| Formula | Space group | System | Functional | Remark | Result |
|---|---|---|---|---|---|
| uncoated RuAl(110) substrate | - | ordered monolayer of the alcohol C10H5F17O (R-OH → RO* + ½ H2, R = 1H,1H,2H,2H-perfluorodecyl), grafting density 3.19 molecules/nm², 2 per simulation cell | rev-vdW-DF2 | not checked against measurements; r2SCAN+rVV10's magnetism here may be an artefact | grafting energy per molecule from the vapour onto the ungrafted surface (favourable when negative) -1.71 eV; monolayer formation energy per unit area from the uncoated surface and the gas (negative if favourable) -5.4 eV/nm²; work function of the bare surface 4.97 eV |
| Si-substituted GaAlAs2 (P-4m2, 3.12% of As atoms replaced, dopant density 6.8×10²⁰ cm⁻³) | - | neutral dopants arranged periodically in an ordered alloy, fixed undoped r2SCAN cell, without spin-orbit interaction | LAK on r2SCAN geometries | not checked against measurements | conduction valley offset ΔEΓ from the band edge (undoped host) 0.143 eV; Δ(EΓ − Ec) of the Γ conduction valley on doping 0.010 eV; EC at 0.94 of ΓM minus E_CBM (undoped host) 0.248 eV; change on doping of the conduction-band valley energy at 0.94 from Γ to M relative to EC -0.012 eV |
| the reaction Rh(hfac)(CO)2(g) + 5/3 O3(g) → Rh(s) + 5/2 CF2O(g) + 2 CO2(g) + 5/2 CO(g) + HF(g) | - | hfac: hexafluoroacetylacetonate | optB88-vdW//rev-vdW-DF2 | this method missed its lab check, putting depositions too far uphill | E_elec(products) − E_elec(reactants) -10.75 eV; ΔrG at 200 °C, pi = 1 bar for every gas -14.87 eV; ΔrG at 300 °C, pi = 1 bar for every gas -15.68 eV; ΔrG at 400 °C, pi = 1 bar for every gas -16.48 eV |
| the aqueous equilibrium [Hf(C2H4NO2)(OH)5]²⁻ + C2H5NO2 ⇌ [Hf(C2H4NO2)2(OH)4]²⁻ + H2O | - | ligand, in any protonation state: glycinate | ωB97M-V/C-PCM//B3LYP-D4 with no outer waters | not checked against measurements, and ωB97M-V/SMD's mean absolute error on binding constants is 9.3 log units | log K value for the reaction at 25 °C 5.7 |
| amorphous indium-zinc oxide (2:1 In:Zn) | - | In atom (bonded to 5 O; 3.85 Å from the defect) at interstitial H (charge +1; as a hydroxyl; nearest metals In at 2.6 Å, In at 2.6 Å, In at 2.6 Å, In at 2.7 Å and Zn at 2.8 Å) | DFT (r2SCAN) | such values missed their lab check, which had only other elements; a learned potential made the glass; includes a lasting rearrangement of the glass | ¹¹⁵In NMR quadrupolar coupling parameter C_Q 189 MHz; quadrupolar asymmetry 0.81 |
| monoclinic HfO2 | P21/c | Sr on Hf's site next to Ti on Hf's site, charge -1, spin 1/2, about C1 symmetry, nucleus: Sr with 7 O at 2.27 to 2.55 Å, part of the defect, 4.45 Å from the atom with the most spin | hybrid DFT (HSE06) | this charge is never the stable one; the isotropic part lacks core polarization | ⁸⁷Sr Fermi contact constant a -7.85 MHz; b(⁸⁷Sr) (hyperfine convention A∥ = a + 2b) -2.12 MHz |
| Ir at the Σ19 (116)[1-10] symmetric tilt grain boundary in bcc Mo | - | A = 0.61 nm² per solute | DFT (PBEsol) | only its sign in r2SCAN was checked against measurements | solute-induced change in the work of separation per solute atom in the Rice-Wang model, solute staying where cleavage leaves it (negative = embrittling) 0.39 eV |
| gas-phase protolysis SiH3N(CH3)2 + CH3C(O)OH → SiH2(N(CH3)2)(OC(CH3)(O)) + H2 | - | - | ωB97X-D3(BJ) | - | activation entropy at 298 K and 1 bar relative to the separated reactants on the singlet surface -181.9 J/(mol K); zero-point energy of the singlet transition state relative to the separated reactants -1.2 kJ/mol |
| the product complex of the gas-phase ligand exchange Nb(N(CH3)2)5 + Si2H6 → NbH(N(CH3)2)4 + CH3N(CH3)SiH2SiH3 | - | singlet | ωB97M-V//ωB97X-D3(BJ) | not checked against measurements | ΔH(298 K) relative to separated reactants -13.4 kJ/mol |
| monoclinic zirconia | P21/c | lanthanum–nitrogen defect pair (La_{Zr}–N_{O}), charge +3, spin 1/2, on the O site with 3 Zr at a mean 2.09 Å, about C1 symmetry, nucleus: O with 1 N at 1.36 Å and 3 Zr at 2.30 to 2.36 Å, 1.36 Å from the atom with the most spin | r2SCAN on HSE06 geometries | in a test radical the isotropic part was over 25% off the all-electron value | isotropic hyperfine parameter a for ¹⁷O -22.7 MHz; A_dip(¹⁷O) (A∥ = A_iso + 2A_dip) -23.7 MHz |
| α-alumina | R-3c | lanthanum–copper defect pair (La_{Al}–Cu_{i}), charge 0, spin 1/2, about C1 symmetry, nucleus: La with 9 O at 2.15 to 2.95 Å, part of the defect, 2.78 Å from the atom with the most spin | DD-PBE0 on HSE06 geometries | this charge is never the stable one | atomic spin population (Voronoi partitioning) 0.080 electrons |
| α-cristobalite SiO2(101) surface with 4.9 single silanol groups per nm² | - | band of the rock of CH3 bonded to N (the 3rd highest in wavenumber of 3 such; 4 modes per cell) at the reacting site after the step O-H* + HfCp(NMe2)3 → O-Hf(C5H5)(NMe2)2* + HNMe2, simulation cell of 1.6 nm² | DFT (PBEsol) | such values missed their lab check in r2SCAN+rVV10; the product may have lower forms | intensity-weighted average harmonic wavenumber 1038 1/cm |
| a-InGaZnO (In:Ga:Zn = 3:1:2) | - | Zn atom (bonded to 4 O; 3.96 Å from the defect) at interstitial H (charge +1; as a hydroxyl; nearest metals Zn at 2.5 Å, In at 2.5 Å, In at 2.8 Å, In at 2.9 Å and Ga at 2.9 Å) | LAK on r2SCAN geometries | such values missed their lab check; a learned potential made the glass | ⁶⁷Zn NMR quadrupolar coupling parameter C_Q 16.8 MHz |
| HfO2 (monoclinic, (001) orientation) on SiO2 (amorphous) | - | O vacancy (charge +2; 0.7 Å into the monoclinic HfO2 from the interface; nearest its centre are O at 2.1 Å, Hf at 2.1 Å and Hf at 2.2 Å) in a stack | PBEsol on HSE06 geometries | atoms' shifts narrowly missed their lab check; one small model of the interface | defect-induced O 1s BE shift in the initial-state approximation (one atom, 2.1 Å from the defect center) 1.35 eV; defect-induced Hf 4f BE shift in the initial-state approximation (one atom, 2.1 Å from the defect center) 1.14 eV; defect-induced Hf 4f BE shift in the initial-state approximation (one atom, 2.2 Å from the defect center) 1.21 eV; defect-induced O 1s BE shift in the initial-state approximation (one atom, 2.3 Å from the defect center) 0.97 eV; defect-induced O 1s BE shift in the initial-state approximation (one atom, 2.5 Å from the defect center) 0.82 eV; initial-state O 1s core-electron binding energy shift (ΔCEBE) induced by the defect on one atom lying 2.6 Å from its centre, the 3rd of 3 classes at that radius from highest to lowest value 0.72 eV |
| β-gallium oxide | - | beryllium–hydrogen defect pair (Be_{Ga}–H_{i}), energetically preferred configuration in each charge state | DFT (r2SCAN) | not checked against measurements | lowest eigenvalue of the elastic dipole tensor in charge state 0 (positive for lattice expansion) -9.2 eV; intermediate eigenvalue of the elastic dipole tensor in charge state 0 (positive for lattice expansion) -8.8 eV; largest principal value of the elastic dipole tensor in charge state 0 (positive for lattice expansion) -3.5 eV |
| free-standing (111) slab of polar orthorhombic (Pca21) ZrO2 with 6 cation layers | - | P along c, +P face capped with 1 OH⁻ and −P face with 1 H⁺, 1 Sr substituting Zr plus 1 O vacancy per 46 Å² cell, dopants in the top cation layer of the −P face | r2SCAN on r2SCAN+rVV10 geometries | not checked against measurements; includes a lasting rearrangement of the host; sensitive to the arrangement of H | doping-induced change in the vacuum level difference (positive polar surface minus negative polar surface) 0.78 eV |
| wet-etch reaction in which aqueous F⁻ breaks the Si-Si bond of silicon modeled as a Si(SiH3)F2-SiH3 cluster | - | explicit solvation by 4 further H2O, 1 mol dm⁻³ etchant, by an associative mechanism | DLPNO-CCSD(T)/CBS//B3LYP-D4 plus ωB97M-V/SMD solvation | this method missed its lab check | relative Gibbs energy of the pre-reactive complex (25 °C, separated reactants as zero) 31.0 kJ/mol; Gibbs free energy at 25 °C of adduct intermediate Int1 referenced to the infinitely separated reactants -5.5 kJ/mol; second-intermediate free energy referenced to the free reactants (bond broken, entering group bonded to the centre, 25 °C) 49.5 kJ/mol; free energy of TS3 with respect to the isolated reactants at 25 °C for Si–O bond formation with 2 hydrogen transfers 60.7 kJ/mol; ΔG(separated reactants → product complex) at 25 °C -128.3 kJ/mol |
| ZrC (zirconium carbide) | Fm-3m | antimony diffusing by the vacancy mechanism, occupying the Zr lattice site, associated with a missing Zr atom | optB86b-vdW on r2SCAN geometries | the same calculation in r2SCAN missed its lab check; a lower path may be missing | activation energy of diffusion at a fixed vacancy concentration 2.63 eV |
| a-InGaZnO (In:Ga:Zn = 2:1:3) | - | O atom (bonded to 2 In and 2 Zn; 3.88 Å from the defect) at interstitial H (charge +1; as a hydroxyl; nearest metals In at 2.6 Å, Ga at 2.6 Å, In at 2.7 Å, In at 3.1 Å and In at 3.2 Å) | HSE06 on r2SCAN geometries | such values missed their lab check; a learned potential made the glass; includes a lasting rearrangement of the glass | ¹⁷O quadrupolar coupling constant C_Q -3.14 MHz |
| gaseous SiMe2(OSiMe3)2 | - | name: octamethyltrisiloxane | G0W0@ωB97X-D3(BJ)//ωB97X-D3(BJ) | - | vertical ionization energy from occupied level 7 (counted from the HOMO, degenerate levels as one) 12.4 eV; vertical ionization energy from occupied level 8 (counted from the HOMO, degenerate levels as one) 13.1 eV; vertical ionization energy from occupied level 9 (counted from the HOMO, degenerate levels as one) 13.4 eV; vertical ionization energy from occupied level 10 (counted from the HOMO, degenerate levels as one) 13.6 eV; vertical ionization energy from occupied level 11 (counted from the HOMO, degenerate levels as one) 13.8 eV; vertical ionization energy from occupied level 12 (counted from the HOMO, degenerate levels as one) 14.2 eV |
| surface reaction N2H4(ads) + Br(ads) → NH2NH(ads) + HBr(ads) on Mo/N-terminated β-Mo2N(001) | - | - | r2SCAN+rVV10//rev-vdW-DF2 | not checked against measurements | reaction energy with each species adsorbed separately 1.67 eV |
| WSi2 (tungsten disilicide) | I4/mmm | fluorine interstitial, ground-state site, F source: HF, by-product: H2 | PBEsol on rescaled r2SCAN geometries | not checked against measurements | solution energy without ZPE correction 5.72 eV; E_sol incl. r2SCAN ZPE 5.69 eV |
| ZrSiO4 | I41/amd | F on O's site next to interstitial H, charge 0, C1 symmetry, local vibrational mode: the 2nd highest of 4, a bend or wag of H across its bond to Si | DFT (r2SCAN) | - | ν_harm 1371 1/cm; harmonic wavenumber ν̃ with a nearby oxygen-16 atom replaced by oxygen-18 1370 1/cm |
| bixbyite In2O3 | Ia-3 | Se on O's site, net spin 1 μB at charge +3 and 0 μB at charge +2, in a metastable form at charge +2 | DFT (r2SCAN) | it has rearranged away from the named sites; one charge is never the lowest (negative U); this method missed its lab check | trap level Et − Ev (3+/2+) 0.56 eV; trap depth Ec − Et (3+/2+) 1.11 eV |